First-principles data

trigonal chromium vanadium telluride Cr4VTe8 [P-3m1, no. 164], selenium atom occupying a tellurium lattice site (Se_Te) (3-fold site), 1 out of 16 by PBEsol+DMFT -> largest paramagnetic-state d-shell local moment at long times 3.479 μ_B, maximum instantaneous local moment of a d shell 3.704 μ_B
tetragonal PtAuAgZn intermetallic [P4mm, no. 99], (110)-oriented surface, thickness t = 8.1 Å by PET-MAD-S 1.6 (machine-learned potential) -> γ_surf 1.30 J m-2
orthorhombic Pt2Ni3CuAl6 intermetallic [Amm2, no. 38], neutral aluminum vacancy (V_Al) (next to 6 Al, 4 Ni and 4 Pt), 24 atoms per supercell by hybrid DFT (HSE06) -> DOS near EF (about ±0.4 eV) 0.272 states/eV per atom
orthorhombic Pd5CuSn2 intermetallic [Pbam, no. 55], neutral copper vacancy (V_Cu), 32-site supercell, all Δμ = 0 relative to the elemental phases by r²SCAN+SOC (remark: doubtful: it includes the strain energy of another functional's geometry) -> energy of formation 0.58 eV
monoclinic AcHO2 [P2_1/m, no. 11] by TASK -> theoretical smallest direct gap 5.641 eV
triclinic MoRuIr6Co4 intermetallic [P-1, no. 2] by PBEsol+SOC -> DOS near EF (about ±0.4 eV) 1.156 states/eV per atom, maximum atom-resolved spin moment 0.850 μ_B, highest atom-resolved orbital moment mL in absolute value 0.033 μ_B
monoclinic Pd4AuSn intermetallic [C2/m, no. 12] by r²SCAN+D3(BJ)+SOC -> theoretical bandgap 0.00 eV
Sn2PbGeSeTe3 [Pm] by hybrid DFT (HSE06) (remark: doubtful: it includes the strain energy of another functional's geometry) -> ΔH_mix relative to Sn2Ge2SeTe3 (R3m) and Sn2Pb2SeTe3 (R3m) -1.038 meV/atom
cubic ordered Li2RhAl0.25Ga0.75 [P-43m, no. 215] by DFT (r2SCAN) (remark: doubtful: two programs disagree under PBEsol) -> 193 nm refractive index 1.129
NaSrCuF6 [P312], neutral Na interstitial, 27-atom cell by DFT (r2SCAN) -> theoretical widest band gap in the vicinity of the Fermi level 4.449 eV, theoretical electronic gap between occupied and empty levels 0.000 eV
Zr4Cu2Au2AlGa3 [Cmm2] by rMS-RPBEl (remark: doubtful: it includes the strain energy of another functional's geometry) -> ΔH_mix relative to Zr4Au4AlGa3 (P-43m) and Zr4Cu4AlGa3 (P-43m) 14.31 meV/atom
orthorhombic WP2, rhodium atom occupying a tungsten lattice site (Rh_W), 1 out of 12 by r²SCAN+rVV10+SOC -> ΔE_sub 0.60 eV
triclinic In2NAs [P1, no. 1], neutral indium vacancy (V_In) (site 6 of 6), 24-site supercell, all Δμ = 0 relative to the elemental phases by DFT (r2SCAN) -> energy of formation 4.03 eV
tetragonal Al3PAs2(100) surface [I-4m2, no. 119], thickness t = 4.0 Å by TASK -> ionisation energy 6.04 eV
orthorhombic MoRh2 intermetallic [Pnma, no. 62], (001)-oriented surface, thickness t = 4.1 Å by BEEF-vdW -> DOS near EF (about ±0.2 eV) 1.084 states/eV per atom
Mg2Nb2O7 [C2/m], (110) surface, 15.5 Å film by DFT (PBEsol) -> electron affinity (EA) 4.23 eV
rhombohedral niobium vanadium carbide NbV2C2(11-20) surface [R-3m, no. 166], thickness t = 7.5 Å by DFT (PBEsol) -> DOS near EF (about ±0.2 eV) 0.603 states/eV per atom, spin polarization around the Fermi energy 2.07 %, maximum atom-resolved spin moment 0.382 μ_B
triclinic ordered In0.75Ga0.25As0.75Sb0.25 [P1, no. 1], neutral interstitial arsenic (As_i), 32-site supercell, all Δμ = 0 relative to the elemental phases by PET-OMat-S+D3(BJ) (machine-learned potential) -> energy of formation 1.66 eV
monoclinic lanthanum ruthenium silicide LaRuSi2 [P2_1/m, no. 11], yttrium atom occupying a lanthanum lattice site (Y_La), 1 out of 8 by DFT (PBEsol) -> ΔE_sub -0.06 eV
monoclinic SrMg3Cu intermetallic [P2_1/m, no. 11], neutral copper vacancy (V_Cu), 60 atoms per supercell by DFT (PBEsol) -> DOS near EF (about ±0.4 eV) 0.550 states/eV per atom
Co5Ir7 [Cmmm] by DFT (r2SCAN) -> cell volume per atom 12.9 A^3/atom
tetragonal Co3PdNi2 intermetallic [P4/mmm, no. 123], (110)-oriented surface, thickness t = 5.3 Å by PBEsol+DMFT -> largest paramagnetic-state d-shell local moment at long times 1.825 μ_B, maximum instantaneous local moment of a d shell 1.946 μ_B
tetragonal YRhAu2 intermetallic [I-4m2, no. 119], neutral yttrium-on-gold antisite defect (Y_Au) (site 2 of 2), 32 atoms per supercell by HISS -> DOS near EF (about ±0.4 eV) 0.293 states/eV per atom
orthorhombic ordered RbCuS0.5Te0.5 [Amm2, no. 38], neutral rubidium vacancy (V_Rb) (next to 4 Cu, 4 S and 1 Te), 36-site supercell, all Δμ = 0 relative to the elemental phases by hybrid DFT (HSE06) (remark: doubtful: it includes the strain energy of another functional's geometry) -> energy of formation 2.93 eV
PdCu2 [I4/mmm], (001) surface, 17.8 Å film by DFT (LDA) (remark: doubtful: it includes the strain energy of another functional's geometry) -> γ_surf 2.10 J m-2
rhombohedral SrMg2Cu2Sn2 intermetallic [R-3m, no. 166], (10-11)-oriented surface, thickness t = 11.5 Å by r²SCAN+rVV10 -> work function Φ 4.20 eV
rhombohedral HfGe4SiN8 [R3m, no. 160], neutral nitrogen vacancy (V_N) (next to 1 Si), 28-site supercell, all Δμ = 0 relative to the elemental phases by DFT (PBEsol) -> energy of formation 2.31 eV
orthorhombic Ti3Ru3Ni2Al2 intermetallic [Amm2, no. 38], (010)-oriented surface, thickness t = 8.3 Å by r²SCAN+rVV10 -> DOS near EF (about ±0.2 eV) 0.670 states/eV per atom
trigonal Zr4Sn2CN [P-3m1, no. 164], neutral tin-on-zirconium antisite defect (Sn_Zr) (next to 3 C), 32-site supercell, all Δμ = 0 relative to the elemental phases by N12 (remark: doubtful: it includes the strain energy of another functional's geometry) -> energy of formation 3.95 eV
tetragonal lanthanum scandium platinum silicide La2ScPt3Si4 [P-4m2, no. 115], neutral scandium-on-platinum antisite defect (Sc_Pt) (5-fold site), 30-site supercell, all Δμ = 0 relative to the elemental phases by DFT (r2SCAN) -> energy of formation 2.81 eV
tetragonal Hf4CuZn intermetallic [P4/mcc, no. 124] by hybrid DFT (HSE06) -> DOS near EF (about ±0.4 eV) 0.830 states/eV per atom
orthorhombic CaMoO3, indium atom occupying a molybdenum lattice site (In_Mo), 1 out of 8 by hybrid DFT (HSE06) (remark: doubtful: the cells may differ in a second way, such as a distortion that only some of them made, so their differences needn't come from the stated change) -> DOS near EF (about ±0.4 eV) 0.222 states/eV per atom